| crystal | symmetry | theory | permittivity at 633 nm (ε1) | permittivity at 633 nm (ε2) |
|---|---|---|---|---|
| Sc₁₂Ni₅In | Immm, #71 | r2SCAN meta-GGA | -2.9 | 18 |
| BaLaMg₆ | Amm2, #38 | r2SCAN meta-GGA | -11 | 14 |